First-principles data

Formula & Space group & System & Method & Remark & Result \\
\hline
short-circuited W(110)/Hf0.5Zr0.5O2(001)/W(110) capacitor with a polar Pca2_1 film & - & 8 cation planes thick, ordered alloy, bcc W strained to fit the film, single domain, polarization counted from cubic fluorite, with Ge in place of all the outermost cations at its top interface, polarized toward the top interface & RPBE on r2SCAN+rVV10 geometries & not checked against measurements; an interface reacted & out-of-plane electric field in the film (negative if it opposes the polarization) -0.4 MV/cm \\
monoclinic gallium oxide & - & nitrogen-lithium pair (N_O–Li_i), charge +1, spin 1/2, on the O site with 3 Ga at a mean 1.87 Å, about C1 symmetry, nucleus: Ga with 3 O at 1.83 to 1.86 Å and 1 N at 1.89 Å, 1.89 Å from the atom with the most spin & HSE & the isotropic part lacks core polarization & isotropic ⁶⁹Ga hyperfine coupling a -124 MHz; axial ⁶⁹Ga hyperfine coupling b (A∥ = a + 2b) 2.91 MHz \\
monoclinic HfO2 & P21/c & vacancy of Hf next to interstitial H, net spin 0 μB at charge +1 and 1 μB at charge 0, in a metastable form at charge 0 & HISS & this method missed its lab check & transition level above valence band (+1/0) 2.17 eV; transition level below conduction band (+1/0) 4.41 eV \\
freestanding (100)-oriented HfO2 thin film 6 cation layers thick, cut from the ferroelectric orthorhombic Pca2_1 phase & - & polar axis: c, supercell: 1×2 (51 Å²), surfaces: bare, defects per supercell: 1 Ba_Hf + 1 V_O, dopant position: outermost cation layer & r2SCAN+rVV10 & not checked against measurements; the doped film is only metastable & solution energy (taking up rock-salt BaO and giving off monoclinic HfO2) -1.352 eV per Ba; change on doping in the vacuum-level step (face near the dopants minus far face) -1.96 eV \\
c-silicon & - & tellurium-zinc pair (TeSi–ZnSi), charge +1, spin 1/2, about Cs symmetry, nucleus: Si with 4 Si at 2.36 to 2.37 Å, 2.36 Å from the atom with the most spin, mean of 2 alike & HSE & probably depends on the cell's size & net spin on the atom (in its Voronoi cell) 0.035 electrons; net s spin on the atom (in its PAW sphere) 0.001 electrons; net p spin on the atom (in its PAW sphere) 0.013 electrons; net d spin on the atom (in its PAW sphere) 0.002 electrons \\
a Si vacancy with added H near the interface of pseudomorphic Si0.75Ge0.25 on Si(001) & - & 3.4 Å into the Si from interface 1 & HISS & one site in one model; one charge is only metastable; the same calculation in HSE06 missed its lab check & transition level above valence band of Si0.75Ge0.25 (+1/0) -0.01 eV; transition level above valence band of Si0.75Ge0.25 (-1/-2) 1.13 eV \\
diamond (carbon) & - & oxygen-oxygen pair (OC–OC), charge +1, Cs symmetry, atom: the defect's O with the longer distance to its nearest C, with 3 C as neighbours & r²SCAN & - & on-site force constant (stiffest axis, with all other atoms held) 30.6 eV/Å²; on-site force constant (middle axis, with all other atoms held) 30.0 eV/Å²; on-site force constant (softest axis, with all other atoms held) 23.8 eV/Å² \\
bare rutile TiO2(110) & - & ordered monolayer of the carboxylic acid C19H38O2 (R-COOH → RCOO* + H*, R = octadecyl, H* on a surface anion), 2.61 molecules per nm², 1 per cell & r2SCAN+rVV10 on rev-vdW-DF2 geometries & this kind of calculation missed its lab check; sensitive to the slab's thickness; such changes were mostly too negative & change in work function on coating (the step in the vacuum level, with no band bending) -1.47 eV \\